Si<sub>2</sub>PN (P2/m)
functional: RPA@r2SCAN
mixing energy relative to SiN and SiP in the Pnnm structure: 259.1 meV/atom